Calculated properties

* gaseous SnMe(NMe2), name: (dimethylamido)(methyl)tin: ωB97M-V//ωB97X-D3(BJ) Sn 5p character of the added electron's orbital in the geometry-optimised anion 89 %, N 2p character of the added electron's orbital in the geometry-optimised anion 5 %, excess-electron orbital RMS radius (optimised anion) 2.4 angstrom
* gaseous SnMeI, name: iodo(methyl)tin: ωB97M-V//ωB97X-D3(BJ) Sn 5p character of the added electron's orbital in the geometry-optimised anion 91 %, I 5p character of the added electron's orbital in the geometry-optimised anion 6 %, excess-electron orbital RMS radius (optimised anion) 2.2 angstrom
* gaseous SnH2(OMe)2, name: dihydridodimethoxotin: ωB97M-V//ωB97X-D3(BJ) Sn 5p character of the added electron's orbital in the geometry-optimised anion 46 %, O 2p character of the added electron's orbital in the geometry-optimised anion 24 %, Sn 5s character of the added electron's orbital in the geometry-optimised anion 18 %, H 1s character of the added electron's orbital in the geometry-optimised anion 5 %, excess-electron orbital RMS radius (optimised anion) 2.0 angstrom
* gaseous SnH2F2, name: difluorodihydridotin: ωB97M-V//ωB97X-D3(BJ) Sn 5p character of the added electron's orbital in the geometry-optimised anion 51 %, Sn 5s character of the added electron's orbital in the geometry-optimised anion 22 %, F 2p character of the added electron's orbital in the geometry-optimised anion 17 %, H 1s character of the added electron's orbital in the geometry-optimised anion 6 %, excess-electron orbital RMS radius (optimised anion) 1.8 angstrom
* gaseous SnCl(OMe), name: chloro(methoxo)tin: ωB97M-V//ωB97X-D3(BJ) Sn 5p character of the added electron's orbital in the geometry-optimised anion 90 %, Cl 3p character of the added electron's orbital in the geometry-optimised anion 4 %, excess-electron orbital RMS radius (optimised anion) 2.1 angstrom
* gaseous Sn(NMe2), name: (dimethylamido)tin: ωB97M-V//ωB97X-D3(BJ) Sn 5p character of the added electron's orbital in the geometry-optimised anion 89 %, N 2p character of the added electron's orbital in the geometry-optimised anion 7 %, excess-electron orbital RMS radius (optimised anion) 2.3 angstrom
* gaseous SnMe2I, name: iododimethyltin: ωB97M-V//ωB97X-D3(BJ) Sn 5p character of the added electron's orbital in the geometry-optimised anion 43 %, Sn 5s character of the added electron's orbital in the geometry-optimised anion 23 %, C 2p character of the added electron's orbital in the geometry-optimised anion 15 %, I 5p character of the added electron's orbital in the geometry-optimised anion 10 %, H 1s character of the added electron's orbital in the geometry-optimised anion 4 %, excess-electron orbital RMS radius (optimised anion) 2.2 angstrom